Relaxed structures from a DFT study of Ge on Ga's site next to Mn on Ga's site in GaN (P63mc)

They can include metastable forms and reference structures, such as a clean host or a free molecule. Learned potentials proposed many of the starting structures, and made any amorphous part.

A periodic cell (Ga148GeMnN150, charge +2, net moment 3 μB), relaxed in HSE06:
300
Lattice="15.9242 0 0 -7.9621 13.7908 0 0 0 15.534" pbc="T T T"
Ga 3.183 1.84 0.001
Ga 6.37 1.838 -0.001
Ga -0.005 1.855 0.019
Ga 9.543 1.853 0.019
Ga 1.616 4.619 0.008
Ga 11.134 4.629 0.005
Ga -3.202 7.371 0.006
Ga 0.027 7.37 0.008
Ga 3.195 7.354 -0.001
Ga -1.593 10.119 0.001
Ga 1.591 10.104 -0.001
Ga 4.778 10.09 0.001
Ga 3.184 12.817 0.016
Ga 6.351 12.826 0.014
Ga -6.376 12.873 0.002
Ga -3.187 12.872 0
Ga -0.002 12.866 0.004
N 12.727 1.824 1.847
N -0.01 1.842 1.95
N 3.179 1.839 1.949
N 6.369 1.837 1.949
N -1.587 4.604 1.877
N 1.591 4.597 1.949
N 4.777 4.593 1.948
N 7.966 4.593 1.948
N 11.146 4.601 1.945
N -3.185 7.355 1.948
N 3.186 7.35 1.95
N 6.371 7.35 1.949
N 9.555 7.355 1.949
N -4.779 10.114 1.948
N 1.592 10.106 1.95
N 7.96 10.111 1.949
N 9.554 1.837 1.954
N 0.003 7.354 1.95
N -1.593 10.113 1.951
N 4.777 10.105 1.952
N -6.375 12.873 1.951
N -3.187 12.872 1.951
N 0 12.869 1.953
N 3.182 12.852 1.956
N 6.364 12.86 1.953
Ga 1.6 0.913 2.594
Ga 4.776 0.917 2.59
Ga 7.95 0.912 2.594
Ga 11.112 0.884 2.585
Ga 14.351 0.888 2.585
Ga 0.021 3.675 2.594
Ga 3.192 3.675 2.593
Ga 6.37 3.676 2.589
Ga 9.547 3.679 2.596
Ga 12.725 3.696 2.562
Ga 1.6 6.439 2.597
Ga 4.78 6.433 2.59
Ga 7.961 6.434 2.59
Ga 11.14 6.448 2.595
Ga -1.591 6.468 2.592
Ga -3.187 9.204 2.591
Ga -0.001 9.199 2.594
Ga 3.184 9.188 2.593
Ga 6.371 9.186 2.591
Ga 9.554 9.195 2.59
Ga 1.58 11.938 2.597
Ga 4.774 11.932 2.602
Ga 7.968 11.941 2.595
Ga -4.778 11.952 2.59
Ga -1.597 11.952 2.591
N 1.587 0.921 4.54
N 4.775 0.92 4.54
N 7.963 0.918 4.542
N 11.153 0.92 4.523
N 14.322 0.921 4.521
N -0.007 3.68 4.528
N 3.182 3.677 4.54
N 6.371 3.676 4.539
N 9.558 3.675 4.539
N 12.747 3.668 4.498
N -1.594 6.427 4.528
N 1.591 6.434 4.542
N 4.777 6.433 4.54
N 7.964 6.433 4.54
N 11.148 6.433 4.539
N -3.185 9.193 4.539
N -0.002 9.191 4.541
N 3.184 9.191 4.542
N 6.37 9.192 4.541
N 9.554 9.193 4.54
N 4.776 11.948 4.545
N -4.78 11.953 4.54
N -1.594 11.952 4.541
N 1.591 11.95 4.544
N 7.96 11.953 4.542
Ga -0.002 1.838 5.175
Ga 3.185 1.838 5.18
Ga 6.368 1.838 5.18
Ga 9.552 1.838 5.177
Ga 12.737 1.836 5.177
Ga -1.593 4.596 5.177
Ga 1.596 4.598 5.179
Ga 4.779 4.596 5.179
Ga 7.96 4.597 5.18
Ga 11.146 4.597 5.17
Ga -3.187 7.358 5.178
Ga 0.002 7.355 5.179
Ga 3.188 7.353 5.18
Ga 6.37 7.352 5.178
Ga 9.552 7.356 5.179
Ga -4.779 10.114 5.179
Ga -1.594 10.114 5.18
Ga 1.592 10.109 5.182
Ga 4.777 10.106 5.182
Ga 7.961 10.11 5.18
Ga -6.37 12.87 5.181
Ga -3.187 12.871 5.179
Ga -0.003 12.869 5.182
Ga 3.184 12.864 5.18
Ga 6.367 12.865 5.18
N -0.005 1.839 7.125
N 3.182 1.838 7.131
N 6.37 1.838 7.131
N 9.557 1.837 7.128
N 12.738 1.841 7.125
N -1.595 4.595 7.124
N 1.59 4.595 7.129
N 4.777 4.595 7.13
N 7.965 4.595 7.131
N 11.151 4.594 7.121
N -3.184 7.355 7.127
N -0.001 7.354 7.128
N 3.184 7.353 7.131
N 6.37 7.354 7.13
N 9.556 7.354 7.13
N -4.778 10.114 7.13
N -1.593 10.113 7.131
N 1.592 10.113 7.133
N 4.777 10.113 7.133
N 7.961 10.114 7.131
N -6.372 12.873 7.132
N -3.186 12.872 7.13
N 0 12.872 7.133
N 3.185 12.873 7.13
N 6.368 12.875 7.13
Ga 1.591 0.919 7.766
Ga 4.777 0.919 7.766
Ga 7.961 0.919 7.766
Ga 11.145 0.918 7.766
Ga 14.331 0.919 7.767
Ga 0.001 3.677 7.763
Ga 3.186 3.677 7.766
Ga 6.37 3.676 7.766
Ga 9.555 3.676 7.763
Ga 12.737 3.679 7.764
Ga -1.593 6.439 7.762
Ga 1.593 6.436 7.765
Ga 4.778 6.434 7.765
Ga 7.962 6.435 7.765
Ga 11.147 6.437 7.762
Ga -3.186 9.196 7.765
Ga -0.001 9.195 7.765
Ga 3.185 9.192 7.766
Ga 6.37 9.192 7.766
Ga 9.554 9.195 7.765
Ga -4.778 11.953 7.766
Ga -1.594 11.953 7.766
Ga 1.591 11.951 7.767
Ga 4.776 11.95 7.766
Ga 7.962 11.951 7.766
N 1.587 0.923 9.724
N 4.777 0.921 9.72
N 7.965 0.921 9.723
N 11.149 0.92 9.725
N 14.329 0.923 9.728
N -0.001 3.677 9.722
N 3.184 3.678 9.721
N 6.371 3.677 9.72
N 9.559 3.676 9.723
N 12.739 3.681 9.721
N -1.592 6.439 9.718
N 1.592 6.435 9.721
N 4.778 6.434 9.719
N 7.963 6.435 9.719
N 11.148 6.436 9.72
N -3.186 9.195 9.72
N 0 9.195 9.72
N 3.185 9.193 9.72
N 6.37 9.193 9.719
N 9.554 9.196 9.719
N -4.779 11.954 9.72
N -1.593 11.954 9.719
N 1.594 11.954 9.722
N 4.777 11.953 9.724
N 7.959 11.955 9.722
Ga 12.736 1.845 10.343
Ga -1.59 4.603 10.336
Ga 1.597 4.599 10.349
Ga -3.186 7.36 10.349
Ga 0.003 7.359 10.349
Ga 9.552 7.358 10.349
Ga 0 1.84 10.351
Ga 3.186 1.839 10.352
Ga 6.369 1.839 10.353
Ga 9.554 1.839 10.354
Ga 4.779 4.597 10.352
Ga 7.961 4.598 10.351
Ga 11.144 4.602 10.35
Ga 3.188 7.355 10.35
Ga 6.37 7.354 10.351
Ga -4.779 10.116 10.351
Ga -1.593 10.116 10.351
Ga 1.594 10.113 10.351
Ga 4.778 10.109 10.351
Ga 7.961 10.113 10.352
Ga -6.37 12.871 10.352
Ga -3.186 12.872 10.352
Ga -0.001 12.871 10.352
Ga 3.184 12.869 10.353
Ga 6.368 12.869 10.351
N -0.012 1.845 12.33
N 3.18 1.839 12.31
N 6.373 1.837 12.31
N 9.565 1.836 12.324
N 12.736 1.858 12.321
N -1.588 4.606 12.303
N 1.59 4.596 12.314
N 4.778 4.595 12.308
N 7.968 4.594 12.309
N 11.152 4.601 12.318
N -3.181 7.357 12.313
N 0.001 7.356 12.312
N 3.187 7.353 12.306
N 6.371 7.353 12.306
N 9.555 7.358 12.306
N -4.778 10.116 12.308
N -1.592 10.116 12.307
N 1.594 10.114 12.308
N 4.778 10.111 12.307
N 7.959 10.117 12.308
N -6.374 12.876 12.31
N -3.186 12.873 12.308
N 0.001 12.872 12.309
N 3.187 12.875 12.32
N 6.364 12.88 12.32
Ga 1.594 0.919 12.938
Ga 4.778 0.919 12.939
Ga 7.961 0.916 12.94
Ga 11.153 0.916 12.922
Ga 14.318 0.922 12.909
Ga 0 3.69 12.916
Ga 3.19 3.676 12.938
Ga 6.371 3.676 12.939
Ga 9.554 3.68 12.939
Ga 12.748 3.703 12.914
Ga -1.589 6.445 12.915
Ga 1.599 6.441 12.937
Ga 4.78 6.434 12.94
Ga 7.963 6.436 12.938
Ga 11.143 6.448 12.936
Ga -3.185 9.203 12.937
Ga -0.001 9.201 12.937
Ga 3.185 9.191 12.939
Ga 6.371 9.19 12.94
Ga 9.553 9.198 12.938
Ga 1.587 11.949 12.94
Ga 4.775 11.94 12.942
Ga -4.778 11.955 12.94
Ga -1.595 11.955 12.94
Ga 7.963 11.951 12.939
N 1.557 0.937 14.898
N 4.773 0.922 14.895
N 7.983 0.918 14.898
N 11.214 0.903 14.946
N 14.255 0.935 14.933
N -0.057 3.721 14.916
N 3.172 3.676 14.895
N 6.376 3.674 14.895
N 9.582 3.674 14.897
N 12.824 3.736 14.926
N -1.583 6.391 14.914
N 1.593 6.437 14.894
N 4.779 6.43 14.894
N 7.968 6.431 14.893
N 11.15 6.445 14.893
N -3.18 9.19 14.894
N -0.008 9.188 14.894
N 3.182 9.188 14.894
N 6.372 9.188 14.895
N 9.554 9.2 14.893
N 1.589 11.947 14.896
N 4.773 11.934 14.897
N -4.785 11.96 14.895
N -1.594 11.955 14.896
N 7.952 11.964 14.896
Mn 12.733 1.82 15.522
Ge -1.577 4.628 15.529
Ga 4.781 4.595 15.531
Ga 7.963 4.598 15.532
Ga 6.373 7.349 15.531
Ga 9.546 7.365 15.532
Ga -4.78 10.119 15.531
Ga 7.96 10.11 15.532

A periodic cell (Ga148GeMnN150, charge +1, net moment 4 μB), relaxed in HSE06:
300
Lattice="15.9242 0 0 -7.9621 13.7908 0 0 0 15.534" pbc="T T T"
Ga 0.017 1.828 0.01
Ga 9.54 1.851 0.004
Ga 1.612 4.596 0.004
Ga 4.782 4.597 0
Ga 7.951 4.6 -0.001
Ga -3.205 7.38 0.009
Ga 0.007 7.374 0.008
Ga 3.184 7.354 0
Ga 6.368 7.354 -0.001
Ga -4.784 10.12 0.001
Ga -1.595 10.117 0.001
Ga 1.595 10.117 0
Ga 4.776 10.102 0
Ga 7.959 10.111 -0.001
Ga 3.187 12.846 0.008
Ga 6.36 12.847 0.007
Ga -6.367 12.863 0.003
Ga -3.186 12.871 0
Ga -0.003 12.87 0.002
N 9.557 1.841 1.949
N 12.74 1.839 1.873
N -1.569 4.62 1.908
N 11.146 4.6 1.945
N 0 1.835 1.953
N 3.184 1.839 1.951
N 6.371 1.84 1.95
N 1.605 4.601 1.955
N 4.782 4.598 1.953
N 7.964 4.598 1.952
N -3.191 7.365 1.958
N 0.009 7.367 1.957
N 3.187 7.357 1.953
N 6.37 7.356 1.952
N 9.553 7.356 1.95
N -4.781 10.117 1.954
N -1.593 10.116 1.954
N 1.596 10.119 1.953
N 4.777 10.114 1.952
N 7.96 10.114 1.951
N -6.372 12.87 1.954
N -3.186 12.872 1.953
N 0.001 12.873 1.953
N 3.188 12.872 1.952
N 6.367 12.871 1.951
Ga 1.601 0.914 2.594
Ga 4.778 0.919 2.589
Ga 7.957 0.919 2.59
Ga 11.13 0.91 2.586
Ga 14.348 0.908 2.587
Ga 0.026 3.677 2.58
Ga 3.195 3.677 2.592
Ga 6.371 3.678 2.591
Ga 9.55 3.682 2.592
Ga 12.738 3.699 2.558
Ga 1.598 6.441 2.593
Ga 4.779 6.436 2.59
Ga 7.96 6.438 2.59
Ga 11.144 6.445 2.591
Ga -1.588 6.471 2.583
Ga -3.188 9.205 2.594
Ga 0.002 9.205 2.593
Ga 3.185 9.194 2.591
Ga 6.37 9.192 2.59
Ga 9.553 9.195 2.589
Ga 4.777 11.945 2.596
Ga 7.966 11.947 2.592
Ga -4.777 11.953 2.592
Ga -1.594 11.954 2.591
Ga 1.588 11.951 2.594
N 1.591 0.921 4.543
N 4.777 0.921 4.541
N 7.965 0.921 4.54
N 11.155 0.926 4.527
N 14.326 0.924 4.527
N -0.002 3.681 4.528
N 3.185 3.677 4.543
N 6.371 3.678 4.542
N 9.558 3.679 4.539
N 12.749 3.676 4.505
N -1.592 6.436 4.532
N 1.592 6.437 4.544
N 4.777 6.436 4.542
N 7.963 6.436 4.541
N 11.148 6.436 4.54
N -3.185 9.197 4.545
N 0 9.197 4.545
N 3.184 9.195 4.543
N 6.369 9.195 4.542
N 9.554 9.194 4.541
N -4.778 11.954 4.544
N -1.592 11.954 4.543
N 1.594 11.956 4.543
N 4.777 11.953 4.542
N 7.96 11.954 4.542
Ga 0.001 1.842 5.174
Ga 3.186 1.84 5.18
Ga 6.369 1.84 5.179
Ga 9.554 1.841 5.176
Ga 12.742 1.844 5.176
Ga -1.588 4.601 5.173
Ga 1.595 4.599 5.178
Ga 4.778 4.598 5.18
Ga 7.962 4.599 5.179
Ga 11.15 4.598 5.17
Ga -3.185 7.358 5.178
Ga 0.002 7.358 5.179
Ga 3.186 7.356 5.18
Ga 6.369 7.355 5.179
Ga 9.553 7.356 5.179
Ga -4.779 10.115 5.18
Ga -1.593 10.116 5.181
Ga 1.593 10.115 5.181
Ga 4.777 10.111 5.18
Ga 7.961 10.113 5.179
Ga -6.37 12.871 5.18
Ga -3.185 12.873 5.179
Ga -0.001 12.873 5.18
Ga 3.186 12.872 5.177
Ga 6.369 12.87 5.177
N -0.003 1.841 7.126
N 3.183 1.839 7.132
N 6.37 1.839 7.131
N 9.556 1.839 7.127
N 12.739 1.843 7.126
N -1.594 4.597 7.124
N 1.589 4.596 7.131
N 4.776 4.597 7.132
N 7.963 4.596 7.13
N 11.151 4.595 7.123
N -3.184 7.354 7.13
N -0.002 7.354 7.132
N 3.183 7.355 7.133
N 6.369 7.355 7.131
N 9.555 7.354 7.131
N -4.778 10.113 7.132
N -1.593 10.114 7.133
N 1.592 10.114 7.133
N 4.776 10.114 7.132
N 7.961 10.114 7.131
N -6.372 12.872 7.132
N -3.186 12.872 7.131
N 0 12.872 7.132
N 3.185 12.874 7.128
N 6.368 12.874 7.128
Ga 1.592 0.92 7.766
Ga 4.777 0.919 7.767
Ga 7.961 0.92 7.766
Ga 11.145 0.92 7.763
Ga 14.333 0.92 7.763
Ga -0.002 3.679 7.769
Ga 3.184 3.678 7.767
Ga 6.369 3.677 7.766
Ga 9.555 3.678 7.763
Ga 12.741 3.681 7.768
Ga -1.593 6.436 7.77
Ga 1.591 6.436 7.769
Ga 4.776 6.436 7.767
Ga 7.961 6.436 7.766
Ga 11.147 6.436 7.764
Ga -3.186 9.194 7.767
Ga -0.001 9.194 7.769
Ga 3.184 9.193 7.768
Ga 6.369 9.193 7.767
Ga 9.554 9.194 7.766
Ga -4.778 11.952 7.766
Ga -1.594 11.952 7.767
Ga 1.591 11.952 7.766
Ga 4.776 11.952 7.766
Ga 7.961 11.951 7.766
N 1.589 0.92 9.721
N 4.775 0.919 9.721
N 7.962 0.92 9.72
N 11.145 0.918 9.718
N 14.331 0.918 9.719
N -0.006 3.677 9.728
N 3.181 3.677 9.722
N 6.368 3.677 9.719
N 9.555 3.676 9.719
N 12.74 3.679 9.725
N -1.595 6.431 9.727
N 1.588 6.434 9.724
N 4.775 6.435 9.72
N 7.961 6.435 9.719
N 11.146 6.434 9.72
N -3.186 9.192 9.721
N -0.002 9.191 9.723
N 3.183 9.192 9.721
N 6.368 9.193 9.72
N 9.553 9.193 9.72
N -4.779 11.952 9.719
N -1.594 11.951 9.72
N 1.591 11.951 9.721
N 4.776 11.952 9.721
N 7.959 11.951 9.72
Ga 12.738 1.836 10.339
Ga -0.001 1.837 10.355
Ga 3.184 1.838 10.355
Ga 6.367 1.839 10.354
Ga 9.552 1.839 10.352
Ga -1.594 4.597 10.368
Ga 1.591 4.596 10.359
Ga 4.775 4.597 10.354
Ga 7.959 4.597 10.351
Ga 11.143 4.598 10.353
Ga -3.187 7.356 10.356
Ga -0.003 7.354 10.36
Ga 3.183 7.353 10.356
Ga 6.367 7.354 10.354
Ga 9.552 7.355 10.353
Ga -4.779 10.113 10.354
Ga -1.595 10.113 10.356
Ga 1.59 10.111 10.354
Ga 4.775 10.11 10.353
Ga 7.96 10.111 10.354
Ga -6.37 12.87 10.352
Ga -3.186 12.871 10.354
Ga -0.003 12.87 10.353
Ga 3.182 12.868 10.352
Ga 6.369 12.868 10.352
N -0.007 1.831 12.318
N 3.181 1.837 12.31
N 6.369 1.838 12.309
N 9.557 1.836 12.314
N 12.736 1.83 12.299
N -1.6 4.591 12.342
N 1.587 4.593 12.316
N 4.775 4.596 12.307
N 7.959 4.596 12.306
N 11.144 4.595 12.313
N -3.188 7.355 12.314
N -0.007 7.352 12.32
N 3.18 7.352 12.31
N 6.367 7.354 12.308
N 9.552 7.354 12.308
N -4.781 10.113 12.307
N -1.595 10.113 12.31
N 1.591 10.112 12.309
N 4.775 10.111 12.308
N 7.959 10.113 12.309
N -6.372 12.869 12.307
N -3.187 12.871 12.308
N -0.002 12.87 12.308
N 3.183 12.871 12.313
N 6.366 12.871 12.314
Ga 1.595 0.912 12.943
Ga 4.776 0.917 12.942
Ga 7.957 0.916 12.94
Ga 11.146 0.915 12.92
Ga 14.324 0.916 12.92
Ga 3.186 3.675 12.945
Ga 6.366 3.677 12.942
Ga 9.546 3.679 12.941
Ga 12.723 3.661 12.926
Ga 1.59 6.434 12.949
Ga 4.775 6.434 12.943
Ga 7.958 6.435 12.941
Ga 11.143 6.438 12.942
Ga -3.189 9.198 12.945
Ga -0.003 9.196 12.946
Ga 3.182 9.191 12.943
Ga 6.368 9.191 12.942
Ga 9.553 9.193 12.942
Ga 1.587 11.949 12.94
Ga 4.774 11.944 12.94
Ga 7.964 11.948 12.94
Ga -4.778 11.95 12.942
Ga -1.596 11.951 12.943
Ga 0.006 3.667 12.954
Ga -1.601 6.445 12.957
N 1.586 0.903 14.897
N 4.777 0.918 14.897
N 7.973 0.918 14.896
N 11.193 0.932 14.916
N 14.269 0.943 14.916
N 0.043 3.636 14.918
N 12.684 3.575 14.901
N 3.196 3.674 14.898
N 6.37 3.675 14.895
N 9.541 3.676 14.895
N 1.588 6.434 14.902
N 4.776 6.435 14.897
N 7.96 6.435 14.895
N 11.149 6.425 14.897
N -1.61 6.486 14.931
N -3.194 9.209 14.898
N 0.003 9.208 14.899
N 3.182 9.194 14.897
N 6.368 9.193 14.896
N 9.552 9.194 14.897
N 4.774 11.947 14.896
N -4.78 11.953 14.896
N -1.592 11.955 14.897
N 1.596 11.963 14.896
N 7.953 11.961 14.897
Ga 3.185 1.836 15.532
Ga 6.369 1.839 15.532
Ge 12.727 1.831 15.519
Mn -1.551 4.625 15.526
Ga 11.124 4.594 15.532
Ga 9.549 7.354 15.532

A periodic cell (Ga148GeMnN150, net moment 5 μB), relaxed in HSE06:
300
Lattice="15.9242 0 0 -7.9621 13.7908 0 0 0 15.534" pbc="T T T"
Ga 0.02 1.861 0.001
Ga 9.541 1.852 0.003
Mn -1.584 4.609 -0.001
Ga 4.781 4.598 -0.001
Ga 7.952 4.601 0
Ga 11.129 4.588 0.003
Ga -4.781 10.119 0
Ga 1.595 10.117 -0.001
Ga 4.778 10.104 0
Ga 3.187 12.845 0.009
Ga -6.368 12.867 0.003
Ga -0.003 12.869 0.001
Ga 6.361 12.858 0.006
N 3.183 1.838 1.949
N 12.732 1.834 1.879
N -0.001 1.837 1.952
N 6.37 1.839 1.95
N 9.554 1.839 1.95
N 1.595 4.596 1.952
N 4.779 4.597 1.953
N 7.96 4.597 1.954
N 11.142 4.593 1.953
N -3.186 7.359 1.953
N 0.001 7.359 1.952
N 3.185 7.356 1.951
N 6.37 7.356 1.952
N 9.555 7.354 1.951
N -4.78 10.116 1.954
N -1.593 10.115 1.95
N 1.595 10.116 1.953
N 4.778 10.113 1.952
N 7.96 10.114 1.951
N -6.372 12.87 1.955
N -3.186 12.872 1.952
N 0 12.872 1.953
N 3.185 12.868 1.954
N 6.366 12.872 1.952
N -1.592 4.596 2.067
Ga 1.594 0.919 2.588
Ga 4.774 0.92 2.586
Ga 7.956 0.917 2.589
Ga 11.131 0.91 2.586
Ga 14.347 0.916 2.582
Ga -0.003 3.686 2.6
Ga 3.183 3.68 2.586
Ga 6.367 3.678 2.589
Ga 9.55 3.682 2.592
Ga 12.746 3.702 2.596
Ga -1.592 6.434 2.597
Ga 1.587 6.434 2.583
Ga 4.776 6.436 2.587
Ga 7.962 6.437 2.588
Ga 11.152 6.439 2.586
Ga -3.186 9.193 2.586
Ga -0.001 9.191 2.585
Ga 3.183 9.191 2.588
Ga 6.37 9.192 2.589
Ga 9.555 9.193 2.587
Ga -1.595 11.95 2.587
Ga 1.587 11.947 2.592
Ga 4.777 11.945 2.594
Ga 7.965 11.949 2.59
Ga -4.777 11.951 2.59
N 1.591 0.917 4.541
N 4.777 0.919 4.539
N 7.962 0.919 4.541
N 11.15 0.92 4.53
N 14.324 0.923 4.529
N 3.187 3.677 4.541
N 6.37 3.677 4.542
N 9.551 3.677 4.542
N 12.726 3.663 4.548
N 1.592 6.436 4.541
N 4.778 6.436 4.54
N 7.961 6.435 4.541
N 11.146 6.434 4.541
N -3.187 9.197 4.541
N 0.001 9.197 4.541
N 3.185 9.195 4.541
N 6.369 9.194 4.541
N 9.553 9.194 4.54
N -4.778 11.953 4.542
N -1.593 11.953 4.54
N 1.592 11.954 4.542
N 4.776 11.951 4.542
N 7.96 11.953 4.541
N 0.01 3.671 4.559
N -1.594 6.448 4.559
Ga 0.001 1.839 5.179
Ga 3.184 1.84 5.175
Ga 6.368 1.839 5.177
Ga 9.553 1.84 5.176
Ga 12.737 1.838 5.187
Ga -1.592 4.598 5.16
Ga 1.595 4.597 5.18
Ga 4.777 4.597 5.176
Ga 7.959 4.598 5.178
Ga 11.143 4.596 5.18
Ga -3.186 7.358 5.18
Ga 0 7.357 5.179
Ga 3.183 7.354 5.174
Ga 6.369 7.354 5.177
Ga 9.555 7.354 5.176
Ga -4.778 10.113 5.176
Ga -1.593 10.113 5.175
Ga 1.592 10.112 5.177
Ga 4.776 10.11 5.179
Ga 7.961 10.112 5.177
Ga -6.37 12.871 5.177
Ga -3.186 12.872 5.176
Ga -0.002 12.871 5.178
Ga 3.184 12.87 5.176
Ga 6.368 12.872 5.175
N -0.002 1.835 7.131
N 3.184 1.838 7.129
N 6.369 1.838 7.13
N 9.554 1.837 7.128
N 12.737 1.835 7.135
N -1.595 4.596 7.122
N 1.594 4.597 7.133
N 4.778 4.597 7.129
N 7.961 4.596 7.131
N 11.144 4.596 7.132
N -3.188 7.357 7.133
N 0.001 7.357 7.133
N 3.186 7.356 7.127
N 6.369 7.355 7.13
N 9.552 7.356 7.129
N -4.779 10.114 7.129
N -1.593 10.115 7.128
N 1.593 10.114 7.13
N 4.777 10.114 7.131
N 7.961 10.114 7.13
N -6.371 12.871 7.13
N -3.186 12.872 7.13
N -0.001 12.872 7.131
N 3.184 12.872 7.128
N 6.368 12.871 7.127
Ga 1.592 0.919 7.765
Ga 4.776 0.919 7.766
Ga 7.961 0.919 7.766
Ga 11.144 0.918 7.767
Ga 14.333 0.917 7.766
Ga -0.003 3.679 7.761
Ga 3.185 3.677 7.765
Ga 6.368 3.678 7.766
Ga 9.553 3.677 7.766
Ga 12.741 3.681 7.763
Ga -1.593 6.434 7.761
Ga 1.593 6.437 7.764
Ga 4.776 6.436 7.765
Ga 7.962 6.436 7.766
Ga 11.145 6.437 7.765
Ga -3.186 9.195 7.764
Ga -0.001 9.195 7.765
Ga 3.184 9.193 7.765
Ga 6.369 9.193 7.766
Ga 9.554 9.194 7.765
Ga -4.778 11.952 7.765
Ga -1.594 11.951 7.766
Ga 1.591 11.951 7.765
Ga 4.777 11.952 7.765
Ga 7.961 11.952 7.765
N 1.593 0.919 9.718
N 4.776 0.919 9.72
N 7.962 0.92 9.721
N 11.143 0.917 9.72
N 14.331 0.916 9.717
N -0.002 3.677 9.717
N 3.187 3.676 9.716
N 6.369 3.677 9.719
N 9.553 3.675 9.72
N 12.739 3.678 9.718
N -1.593 6.434 9.715
N 1.595 6.437 9.713
N 4.777 6.436 9.718
N 7.962 6.436 9.719
N 11.144 6.435 9.716
N -3.186 9.197 9.715
N -0.001 9.197 9.716
N 3.184 9.194 9.718
N 6.369 9.194 9.719
N 9.553 9.194 9.719
N -4.778 11.952 9.718
N -1.593 11.953 9.719
N 1.592 11.953 9.719
N 4.776 11.952 9.721
N 7.96 11.952 9.72
Ga 0 1.839 10.35
Ga 12.739 1.838 10.338
Ga 1.594 4.599 10.348
Ga -3.186 7.356 10.348
Ga 0.001 7.356 10.348
Ga 3.184 1.84 10.355
Ga 6.367 1.839 10.355
Ga 9.552 1.839 10.356
Ga -1.592 4.599 10.362
Ga 4.776 4.597 10.354
Ga 7.96 4.597 10.354
Ga 11.146 4.599 10.352
Ga 3.184 7.354 10.354
Ga 6.369 7.354 10.354
Ga 9.554 7.355 10.355
Ga -4.777 10.113 10.354
Ga -1.593 10.112 10.355
Ga 1.591 10.112 10.354
Ga 4.776 10.111 10.353
Ga 7.962 10.112 10.354
Ga -6.37 12.872 10.354
Ga -3.186 12.871 10.354
Ga -0.002 12.87 10.354
Ga 3.183 12.869 10.354
Ga 6.369 12.87 10.355
N -0.006 1.828 12.302
N 3.181 1.839 12.309
N 6.37 1.838 12.309
N 9.558 1.836 12.317
N 12.737 1.829 12.291
N -1.597 4.595 12.319
N 1.599 4.601 12.293
N 4.779 4.597 12.306
N 7.961 4.596 12.307
N 11.144 4.596 12.305
N -3.194 7.361 12.293
N 0.008 7.36 12.293
N 3.187 7.356 12.307
N 6.37 7.355 12.307
N 9.554 7.354 12.309
N -4.78 10.115 12.306
N -1.593 10.113 12.307
N 1.594 10.116 12.306
N 4.777 10.113 12.307
N 7.961 10.114 12.309
N -6.371 12.87 12.306
N -3.186 12.872 12.308
N -0.001 12.871 12.308
N 3.184 12.872 12.314
N 6.368 12.873 12.316
Ga 1.59 0.918 12.944
Ga 4.774 0.919 12.943
Ga 7.959 0.917 12.942
Ga 11.151 0.919 12.924
Ga 14.327 0.924 12.92
Ga 0.014 3.675 12.948
Ga 3.183 3.681 12.945
Ga 6.368 3.679 12.943
Ga 9.552 3.682 12.945
Ga 12.732 3.666 12.929
Ga 1.59 6.435 12.941
Ga 4.776 6.435 12.944
Ga 7.962 6.436 12.943
Ga 11.152 6.437 12.941
Ga -1.593 6.455 12.947
Ga -3.187 9.193 12.945
Ga 0 9.192 12.945
Ga 3.183 9.192 12.943
Ga 6.37 9.192 12.942
Ga 9.556 9.194 12.943
Ga -1.595 11.95 12.944
Ga 1.588 11.949 12.942
Ga 4.776 11.947 12.942
Ga -4.778 11.951 12.943
Ga 7.964 11.951 12.942
N 1.587 0.899 14.897
N 4.777 0.918 14.897
N 7.971 0.917 14.897
N 11.187 0.921 14.919
N 14.267 0.949 14.916
N 12.632 3.548 14.875
N 0.097 3.624 14.856
N 3.207 3.677 14.896
N 6.371 3.676 14.896
N 9.533 3.676 14.897
N 1.594 6.439 14.894
N 4.78 6.438 14.897
N 7.963 6.437 14.897
N 11.153 6.423 14.896
N -1.595 6.551 14.855
N -3.199 9.215 14.896
N 0.012 9.218 14.895
N 3.187 9.196 14.897
N 6.37 9.194 14.896
N 9.552 9.194 14.897
N 4.777 11.948 14.897
N -4.781 11.954 14.896
N -1.593 11.957 14.897
N 1.597 11.964 14.896
N 7.953 11.961 14.898
Ga 3.18 1.841 15.527
Ga 6.368 1.839 15.531
Ge 12.72 1.836 15.522
Ga 1.598 4.591 15.526
Ga -3.174 7.367 15.528
Ga -0.007 7.365 15.525
Ga 3.181 7.352 15.531
Ga 6.37 7.355 15.532
Ga 9.56 7.351 15.531
Ga -1.594 10.112 15.528
Ga 7.961 10.112 15.532
Ga -3.187 12.871 15.532
